isolated system of one neutral argon atom and one neutral xenon atom, ΔE = E_pair − ΣE_atom, lowest electronic state identified; scalar-relativistic PBE0 (remark: the same calculation in r2SCAN missed its lab check on noble gases' repulsion below 80 eV); interatomic potential at 0.25 Å 10010.1 eV; interatomic potential at 0.3 Å 6593.4 eV; interatomic potential at 0.35 Å 4448.5 eV; interatomic potential at 0.4 Å 3129.1 eV; interatomic potential at 0.45 Å 2283.3 eV; interatomic potential at 0.5 Å 1718.7 eV
the reaction CCHCH2CHCCH2CH2CO* + O* → CCHCH2CHCCHCH2CO* + OH* on Ir(111); rev-vdW-DF2 (remark: not checked against measurements); ΔE_rxn (species adsorbed separately) 0.21 eV